First-principles data

Crystal, System, Method, Mo–O bond length of the newly formed bond in the product [Å], O–Si bond length of the newly formed bond in the product [Å]
OCH3-terminated α-cristobalite SiO2(101) (4.9 OCH3/nm²), "reaction OMe* + MoOCl4 → MoOCl4(OMe)* (bound by one of its O in the place of that OMe), 1.63 nm² cell", r2SCAN+rVV10, 1.83, 1.64